Simulation summary

At the PBE level, a neutral Y vacancy in YTaW4 (space group F-43m) (24-atom cell, from the pure elements) (remark: doubtful: it includes the strain energy of another functional's geometry) shows a formation enthalpy of 5.0 eV.
At the PBE level, ordered Sn0.75Ge0.25O2 (space group I-42m) shows a cell length a of 5.005 Å, a length of lattice vector c of 10.84 Å, a mass per unit volume of 6.810 g/cm^3, an average nearest-neighbour interatomic distance of 1.955 Å and a mean bond length at the Sn site for 4-fold coordination of 2.087 Å.
At the LDA level, a (11-20)-oriented surface of In5PAs2Sb2 (space group R3m) (thickness t = 6.7 Å) (remark: doubtful: it includes the strain energy of another functional's geometry) shows a γ_surf of 0.6 J/m^2.
According to r2SCAN, Al2Mg (space group Cmcm) has a N(E) within ~0.4 eV of E_F of 0.402 states/eV per atom.